{"formula": "Cs2RbTlF4", "sg": "#10", "xc": "HSE12s", "computed minimum direct energy gap [eV]": 5.642, "VRH shear modulus G [GPa]": 11.42, "Young's modulus E in the Hill approximation [GPa]": 30.04, "Poisson's ratio from the Hill-averaged bulk and shear moduli": 0.315, "polycrystalline longitudinal sound velocity [km s⁻¹]": 2.830, "polycrystalline shear wave velocity [km s⁻¹]": 1.471}
{"formula": "BeS", "sg": "#164", "case": "fixed BeSe cell", "xc": "B3PW91", "computed minimum direct energy gap [eV]": 5.921}
{"formula": "CaN2Cl2", "sg": "#12", "xc": "r2SCAN+rVV10", "computed minimum direct energy gap [eV]": 6.331}
{"formula": "In3Al3NP5", "sg": "#156", "case": "+1.5% [1-100] uniaxial strain, lateral dimensions fixed", "xc": "HSE06", "computed minimum direct energy gap [eV]": 0.268, "E(ε) − E(0) [meV atom⁻¹]": 2.314, "σ_uniaxial (tensile > 0) [GPa]": 2.264}